Simulation summary

* alpha-cristobalite SiO2 (101) surface carrying 4.9 × 10¹⁴ single silanols/cm², band of the O-H stretch of weakly hydrogen-bonded OH bonded to Si (one mode per cell) at the reacting site before the step O-HfCl3* + tBuOH → O-HfCl2(OtBu)* + HCl (earlier: HfCl4 binds at O-H and loses Cl as HCl), 1.6 nm² cell: r²SCAN+rVV10 (remark: not checked against measurements) infrared intensity I_⊥ (per cell, field perpendicular to the surface plane) 2.7 km/mol